First-principles data

When TaMo<sub>5</sub> [Cmmm] (+2% equibiaxial strain in (001), other strain components zero) is calculated with DFT-r2SCAN, the theoretical energy band gap is 0.00 eV.

When LiScSe<sub>2</sub> [R-3m] is calculated with DFT-PBEsol, the mean atomic volume is 19.9 Å³ per atom.